Simulation summary

Compound & Symmetry & Case & Method & Remark & Electron effective mass [m_e] \\
\hline
TiSiO$_{4}$ & P2, #3 & +1% biaxial strain parallel to (010) & PBE & doubtful & 6.22 \\
GaB$_{3}$N$_{2}$As$_{2}$ & Pmm2, #25 & - & r²SCAN & - & 0.43 \\
SnCdO$_{3}$ & C2/m, #12 & - & mBJ & - & 0.29 \\
GeSi$_{3}$ & Cm, #8 & +1% uniaxial deformation along [100] & PBEsol & - & 0.27 \\